Simulation summary

We ran r2SCAN meta-GGA on SrFeAuP (P4/nmm) and found that its single-crystal elastic constant C11 is 135 GPa, its single-crystal elastic constant C12 is 51.0 GPa, its single-crystal elastic constant C13 is 41.9 GPa, its single-crystal elastic constant C33 is 101 GPa, its single-crystal elastic constant C44 is 22.1 GPa and its single-crystal elastic constant C66 is 60.6 GPa.